Calculated properties

## intermetallic Ti2IrGa (Cmmm), 193Ir Mössbauer effect
r2SCAN results
quadrupole splitting (QS) at the Ir site: 1.50 mm/s
Vzz at the Ir nucleus: 8.59 ×10²¹ V/m²
EFG asymmetry parameter η at the Ir site: 0.93

## MnRhIrGa (F-43m), 193Ir Mössbauer spectrum
r2SCAN results
quadrupole splitting (QS) at the Ir site: 0.18 mm/s
Vzz at the Ir nucleus: 1.16 ×10²¹ V/m²
EFG asymmetry parameter η at the Ir site: 0.00

## CuCoIrS4 (copper cobalt iridium sulfide) (Imma), 193Ir Mössbauer effect
r2SCAN results
quadrupole splitting (QS) at the Ir site: -1.99 mm/s
Vzz at the Ir nucleus: -12.7 ×10²¹ V/m²
EFG asymmetry parameter η at the Ir site: 0.30

## CsAu(SeO4)2 (C2/m), 197Au Mössbauer spectrum
r2SCAN results
quadrupole splitting (QS) at the Au site: -0.53 mm/s
Vzz at the Au nucleus: -5.02 ×10²¹ V/m²
EFG asymmetry parameter η at the Au site: 0.03